Task: estimate the rev-vdW-DF2 result for solid Fe(C7H6N)(C5H5) (C7H6N has SMILES N#CC[c-]1cccc1) (molecular crystal, sp. gr. P21/c, Z(primitive) = 4).
Answer: mass density 1.559 g/cm^3, lattice parameter along the unique axis 7.482 Å and lowest optical phonon frequency at Γ 28 cm^-1

Task: estimate the GGA-PBEsol result for Mn randomly substituted for Ru in ruthenium [P6$_3$/mmc] (c = 3.1/100 per lattice site, FM starting guess).
Answer: mass density 12.6 g/cm^3 and volumetric strain with respect to the ideal crystal with an equal number of sites (error bar of at least 0.5 percentage points) -0.7 %

Q: What does rev-vdW-DF2 give for solid Er(bipy)(C8H4F3O3)3 (C8H4F3O3 has SMILES O=C(C=C([O-])C(F)(F)F)c1ccco1) (P21/c molecular crystal, primitive cell of 4 formula units, disorder represented by an ordered model)?
A: The mass density is 1.868 g/cm^3 and the lattice parameter along the unique axis is 15.977 Å.

Task: estimate the GGA-PBEsol result for Sb randomly substituted for Si in titanium disilicide [Fddd] (concentration 18% on the silicon sublattice, 11.9 per 100 sites overall).
Answer: mass density 5.08 g/cm^3 and volumetric strain with respect to the ideal crystal with an equal number of sites (error bar of at least 0.5 percentage points) 8.7 %

Q: What does r2SCAN+rVV10 give for polar orthorhombic (Pca21) HfO2 with Al on 6.25% of the cation sites and H on 3.12% of the anion sites (stress-free, one quasi-random Hf30Al2O62H2 cell)?
A: The ρ is 10.171 g/cm^3 and the effective polar-mode frequency is 315 cm^-1.

Q: What does r2SCAN+rVV10 give for w-ZnO:Co with Co at 25% of cation sites (cell and ions relaxed to zero stress, single Zn$_{36}$Co$_{12}$O$_{48}$ SQS cell) (remark: an electronic state is unsure)?
A: The ρ is 5.659 g/cm^3.

Task: estimate the GGA-PBEsol result for Zn randomly substituted for Ru in ruthenium aluminide [Pm$\bar{3}$m] (concentration 24% on the ruthenium sublattice, 11.8 per 100 sites overall).
Answer: mass density 7.39 g/cm^3 and volumetric strain with respect to the ideal crystal with an equal number of sites (error bar of at least 0.5 percentage points) 1.9 %

Task: estimate the r2SCAN+rVV10 result for vacancy-compensated Mg-doped Hf$_{0.75}$Zr$_{0.25}$O$_2$ (monoclinic, P21/c) with 3.12% Mg on cation sites and 1.56% vacancies on O sites (cell and ions relaxed to zero stress, single Hf$_{23}$Zr$_8$MgO$_{63}$ SQS cell).
Answer: ρ 8.839 g/cm^3 and effective polar-mode frequency 348 cm^-1